DFT results

compound	symmetry	theory	result
trigonal BaMgO$_8$Ru$_2$	P-3, #147	r²SCAN	5p orbital population per Ba atom (occupied states) 5.9; DOS-weighted average of E − E$_{VBM}$ over occupied Ba 5p states -11.96 eV; 4d orbital population per Ru atom (occupied states) 5.4; DOS-weighted average of E − E$_{VBM}$ over occupied Ru 4d states -5.64 eV; 2p orbital population per O atom (occupied states) 4.9; DOS-weighted average of E − E$_{VBM}$ over occupied O 2p states -3.82 eV
Mg2RhIn	P63/mmc	r²SCAN	4d orbital population per Rh atom (occupied states) 8.8; rhodium 4d band centre (filled states only, Fermi level at zero) -2.20 eV; 5s orbital population per In atom (occupied states) 1.4; indium 5s band centre (filled states only, Fermi level at zero) -5.89 eV; 5p orbital population per In atom (occupied states) 2.7; indium 5p band centre (filled states only, Fermi level at zero) -2.80 eV
tetragonal CaGaIn$_5$	P4/mmm, #123	r²SCAN	5s orbital population per In atom (occupied states) 1.3; indium 5s band centre (filled states only, Fermi level at zero) -4.99 eV; 5p orbital population per In atom (occupied states) 1.9; indium 5p band centre (filled states only, Fermi level at zero) -3.18 eV; 4s orbital population per Ga atom (occupied states) 1.1; gallium 4s band centre (filled states only, Fermi level at zero) -6.47 eV
monoclinic C$_8$H$_{14}$B$_2$F$_8$N$_2$	P2$_1$/c, #14	r2SCAN+rVV10	2p orbital population per C atom (occupied states) 2.9; DOS-weighted average of E − E$_{VBM}$ over occupied C 2p states -3.44 eV; 1s orbital population per H atom (occupied states) 0.7; DOS-weighted average of E − E$_{VBM}$ over occupied H 1s states -3.80 eV; 2p orbital population per B atom (occupied states) 0.8; DOS-weighted average of E − E$_{VBM}$ over occupied B 2p states -4.41 eV
monoclinic Ba$_2$HfNpO$_6$	C2/m, #12	r2SCAN+U	5p orbital population per Ba atom (occupied states) 5.9; DOS-weighted average of E − E$_{VBM}$ over occupied Ba 5p states -12.23 eV; 6d orbital population per Np atom (occupied states) 1.5; DOS-weighted average of E − E$_{VBM}$ over occupied Np 6d states -3.85 eV; 5f orbital population per Np atom (occupied states) 3.8; DOS-weighted average of E − E$_{VBM}$ over occupied Np 5f states -0.90 eV
NaBeVO4	I-4	r²SCAN	3d orbital population per V atom (occupied states) 2.9; DOS-weighted average of E − E$_{VBM}$ over occupied V 3d states -2.86 eV; 2p orbital population per O atom (occupied states) 4.9; DOS-weighted average of E − E$_{VBM}$ over occupied O 2p states -1.84 eV
monoclinic LaPtSn$_3$	P2$_1$/m, #11	r²SCAN	5d orbital population per La atom (occupied states) 2.1; lanthanum 5d band centre (filled states only, Fermi level at zero) -2.75 eV; 4f orbital population per La atom (occupied states) 0.2; lanthanum 4f band centre (filled states only, Fermi level at zero) -1.73 eV; 5d orbital population per Pt atom (occupied states) 9.0; platinum 5d band centre (filled states only, Fermi level at zero) -3.78 eV
tetragonal Bi$_2$BrGdO$_4$	P4/mmm, #123	r²SCAN	6p orbital population per Bi atom (occupied states) 1.4; DOS-weighted average of E − E$_{VBM}$ over occupied Bi 6p states -3.43 eV; 2p orbital population per O atom (occupied states) 5.0; DOS-weighted average of E − E$_{VBM}$ over occupied O 2p states -2.33 eV; 4p orbital population per Br atom (occupied states) 5.6; DOS-weighted average of E − E$_{VBM}$ over occupied Br 4p states -1.65 eV
CaMg2Pt	Cmcm	r²SCAN	5d orbital population per Pt atom (occupied states) 9.5; platinum 5d band centre (filled states only, Fermi level at zero) -3.28 eV
tetragonal GaGe$_2$Sr$_5$	I4/mcm, #140	r²SCAN	4p orbital population per Ge atom (occupied states) 4.0; germanium 4p band centre (filled states only, Fermi level at zero) -1.39 eV
monoclinic Ge$_2$Pd$_8$Se	C2/m, #12	r²SCAN	4d orbital population per Pd atom (occupied states) 9.3; palladium 4d band centre (filled states only, Fermi level at zero) -2.94 eV; 4s orbital population per Ge atom (occupied states) 1.4; germanium 4s band centre (filled states only, Fermi level at zero) -9.71 eV; 4p orbital population per Ge atom (occupied states) 2.7; germanium 4p band centre (filled states only, Fermi level at zero) -4.48 eV
rhombohedral FeO$_{24}$P$_6$Sb$_3$	R3, #146	r2SCAN+U	3p orbital population per P atom (occupied states) 1.1; DOS-weighted average of E − E$_{VBM}$ over occupied P 3p states -5.33 eV; 2p orbital population per O atom (occupied states) 5.1; DOS-weighted average of E − E$_{VBM}$ over occupied O 2p states -2.98 eV